Calculated properties

Crystal, Method, "Bond length r(Ta–H) (reactant 1, reacting bond) [Å]", Mayer bond order in reactant 1 of the Ta–H bond involved in the reaction, Ta partial charge in the first reactant (Hirshfeld scheme) [e]
the gas-phase insertion TaH3Cp2 + SiHCl → TaH2(SiH2Cl)Cp2, ωB97X-D3(BJ), 1.77, 0.92, 0.25